Computed values

At the TASK on r2SCAN+rVV10 geometries level, Zn-doped γ-InSe (space group R3m), 3.12% Zn on the In sublattice, 5.3×10²⁰ cm⁻³ (bulk layered material, dopants in the neutral charge state, periodically repeated, on the site beside 3 Se and 1 In below the midplane of its layer (along z), pristine-host r2SCAN+rVV10 cell, 3m point symmetry, without SOC) (remark: not checked against measurements; another form is close in energy, and other methods may prefer it) shows a number of free holes per dopant atom of 1.
At the LAK on r2SCAN geometries level, ZnTe (F-43m) with Cu on 3.12% of the Zn sites (5.6×10²⁰ cm⁻³) (periodic array of neutral dopants, at the undoped r2SCAN+rVV10 lattice, no spin-orbit coupling) (remark: not checked against measurements) shows a number of free holes per dopant atom of 1.
At the TASK on r2SCAN geometries level, nitrogen-doped CdTe (F-43m) with a dopant concentration of 9.0×10²⁰ atoms/cm³ (6.25% of the tellurium replaced) (periodically arranged neutral impurities, cell dimensions from r2SCAN+rVV10 for the undoped crystal, no spin-orbit interaction) (remark: not checked against measurements) shows a number of free holes per dopant atom of 1.
According to LAK on r2SCAN geometries, InAlP2 (P-4m2) with Mg on 3.12% of the In sites (3.4×10²⁰ cm⁻³) (ordered alloy, periodic array of neutral dopants, at the undoped r2SCAN lattice, no spin-orbit coupling) (remark: not checked against measurements) has a number of free holes per dopant atom of 1.
According to LAK on r2SCAN geometries, arsenic-doped ZnSe (F-43m) with a dopant concentration of 6.9×10²⁰ atoms/cm³ (3.12% of the selenium replaced) (periodic charge-neutral doping, pristine r2SCAN lattice constants, SOC not included) (remark: not checked against measurements) has a number of free holes per dopant atom of 1.
According to LAK on r2SCAN geometries, Zn-doped GaAlAs$_{2}$ (P-4m2, 3.12% of Al sites substituted, 3.4×10²⁰ cm⁻³) (neutral dopants arranged periodically in an ordered alloy, fixed undoped r2SCAN cell, without spin-orbit interaction) (remark: not checked against measurements) has a number of free holes per dopant atom of 1.
According to LAK on r2SCAN geometries, manganese-doped InAs (F-43m) with a dopant concentration of 5.6×10²⁰ atoms/cm³ (3.12% of the indium replaced) (periodically arranged neutral impurities, cell dimensions from r2SCAN+rVV10 for the undoped crystal, no spin-orbit interaction) (remark: not checked against measurements; one dopant per cell can't show mixed charge states) has a number of free holes per dopant atom of 1.
At the DFT-r2SCAN level, cubic BN (F-43m) with Be on 6.25% of the B sites (5.3×10²¹ cm⁻³) (periodic array of neutral dopants, at the undoped r2SCAN lattice, no spin-orbit coupling) (remark: not checked against measurements) shows a number of free holes per dopant atom of 1.
At the DFT-r2SCAN level, mercury-doped GaSb (F-43m) with a dopant concentration of 5.5×10²⁰ atoms/cm³ (3.12% of the gallium replaced) (periodically arranged neutral impurities, cell dimensions from r2SCAN+rVV10 for the undoped crystal, no spin-orbit interaction) (remark: not checked against measurements) shows a number of free holes per dopant atom of 1.
According to LAK on r2SCAN geometries, tin-doped GaAs (F-43m) with a dopant concentration of 6.9×10²⁰ atoms/cm³ (3.12% of the arsenic replaced) (periodic charge-neutral doping, pristine r2SCAN lattice constants, SOC not included) (remark: not checked against measurements) has a number of free holes per dopant atom of 1.
At the HSE06 on r2SCAN geometries level, beryllium-doped BP (F-43m) with a dopant concentration of 6.7×10²⁰ atoms/cm³ (1.56% of the boron replaced) (periodic charge-neutral doping, pristine r2SCAN lattice constants, SOC not included) (remark: not checked against measurements) shows a number of free holes per dopant atom of 1 and a theoretical undoped host band gap of 1.963 eV.